DFT results

We ran r2SCAN meta-GGA on KCO2H (#63) (+2% (100) biaxial strain, out-of-plane dimension fixed) and found that its hole eff. mass (directional harmonic avg.) is 2.655 m₀, its median photon energy hν for optical transitions is 12.85 eV, its ΔE vs. the undeformed cell is 0.838 meV/atom and its average in-plane stress (tensile positive) is 0.861 GPa.
When NaP3O8 (C2/m) (-1% uniaxial strain along [001]) is calculated with HSE06 hybrid DFT, the longest center-to-vertex distance in the P coordination polyhedron is 1.696 Å.
When Al2NP (#160) (biaxially strained by +0.8% in the (10-10) plane) is calculated with PET-MAD-S 1.6+D3(BJ) (machine-learned potential), the average volume per atom is 14.9 Å3/atom.
We ran HSE06 hybrid DFT on NiTa2Br12 (P-1) and found that its magnetic moment per atom is 0.13 μ_B/atom.